crystal	symmetry	case	method	remark	result
Ca₂MgTe₃	P3̄m1	-	HSE	-	computed minimum direct band gap 3.204 eV
Cu₇Si	Fm3̄m	+1% axial strain along [110] at fixed cross-section	PET-OMAD-S (machine-learned potential)	-	lowest zone-centre optic mode frequency (negative when imaginary) 86.37 cm⁻¹
Ba₂LaAu	P4/mmm	-	AM05	-	formation energy from the elements -0.2 eV/atom
YGaGe2	P4/mmm	-	HSE	-	V/N 20 Å3/atom
La₂Br₄ICl	Amm2	-	HISS	-	computed electronic band gap 3.9 eV
RbKBi₂F₈	C2/m	-	GGA-PBEsol	-	lowest zone-centre optic mode frequency (negative when imaginary) 45.09 cm⁻¹; one-third of the trace of the high-frequency dielectric tensor 2.722; long-wavelength index of refraction (isotropic average) 1.650
Ca₂ZnO₃	Immm	-	rigid-ion Morse (force field)	without LO-TO splitting	top zone-centre optical mode 556 cm⁻¹
KRbAg₂O₄	Amm2	P = 7.5 GPa	r²SCAN	-	maximum distance from O to its first-shell neighbors 1.995 Å; relative change in volume ΔV/V0 -22.35 %
Zn₂TiSnO₆	R3	-	GGA-PBEsol	-	V/N 11 Å3/atom
KSr2O6I	R-3	+1.5% biaxial strain in the (11-20) plane	GGA-PBEsol	without LO-TO splitting	top zone-centre optical mode 687 cm⁻¹
MoW₅Pt₂	C2/m	-	HSEsol	-	V/N 15 Å3/atom
RbICl2	P63/mmc	-	r2SCANh+SOC	-	computed minimum direct band gap 2.987 eV
CaIr2SiGe	I4mm	-1% biaxial strain in the (100) plane	PET-OMat-S (machine-learned potential)	-	lowest zone-centre optic mode frequency (negative when imaginary) 122.4 cm⁻¹
TlGaAl₃As₅	Imm2	-	r²SCAN	-	V/N 24 Å3/atom
Bi₂O₂S	P3̄m1	-	r²SCAN	without LO-TO splitting	top zone-centre optical mode 388 cm⁻¹
CuCdAlS3	Cm	-	SOGGA	-	conduction-band effective mass 0.16 m₀
In4Sn	C2/m	+1.5% biaxial strain in the (001) plane, other dimensions held	GGA-PBEsol	-	computed electronic band gap 0.0 eV
WV2	I41/amd	-	r²SCAN	-	V/N 14 Å3/atom
Li₂BaHfO₄	I4̄2m	-	PBEsol+U	without LO-TO splitting	top zone-centre optical mode 691 cm⁻¹
Rb3TlCl4	I4/mmm	+1.5% biaxial strain in the (100) plane	rev-vdW-DF2	-	V/N 36 Å3/atom
InAlN₂	R3̄m	-	GGA-PBEsol	-	lowest zone-centre optic mode frequency (negative when imaginary) 184.9 cm⁻¹; direction-averaged lattice contribution to the thermal conductivity at room temperature 12.56 W m⁻¹ K⁻¹; in-plane (⊥ c) lattice thermal conductivity at room temperature 12.40 W m⁻¹ K⁻¹; c-axis lattice thermal conductivity at room temperature 12.88 W m⁻¹ K⁻¹; isotopically pure lattice thermal conductivity κ_pure at room temperature, averaged over x, y and z 12.57 W m⁻¹ K⁻¹
Nb3W5	Pmm2	-	BLYP	doubtful: it includes the strain energy of another functional's geometry	formation energy from the elements 0.1 eV/atom
Er₃InO	Pm3̄m	-	mBEEF	-	formation energy from the elements -1.7 eV/atom
VCrPt₄	Pmmm	-1.5% [010] uniaxial strain	GGA-PBEsol	-	lowest zone-centre optic mode frequency (negative when imaginary) 75.71 cm⁻¹
HfTaCu	P4/mmm	-	r²SCAN	-	D_calc 13.50 g cm⁻³; avg. NN distance rNN 2.760 Å; unit-cell parameter a 3.139 Å; unit-cell edge length c 10.56 Å; average of the 13 shortest interatomic distances from the Ta site 2.955 Å
VTa₃	P4/mmm	with the lattice vectors of VW₃	GGA-PBEsol	-	bulk resistivity at room temperature 13 uOhm cm
Lu₂Si₂Se₇	C2/m	-	GGA-PBEsol	-	computed electronic band gap 0.4 eV
LaLuScMg₃	I4/mmm	-	HSE	-	computed electronic band gap 0.0 eV
YMoGa	P4/nmm	-	r²SCAN	-	N(E) within ~0.2 eV of EF 0.387 states/eV per atom; spin polarization near EF 38.08 %; largest local magnetic moment (spin contribution) 0.267 Bohr magnetons
Ca₂CN₂F₂	P3̄m1	-	r²SCAN	-	formation energy from the elements -2.4 eV/atom
Pd₃Pt₃GeSi₂	P6̄	-	SevenNet-0 (machine-learned potential)	-	V/N 15 Å3/atom
Al2PAs	Pmc21	+1.5% uniaxial strain along [100]	r²SCAN	-	V/N 22 Å3/atom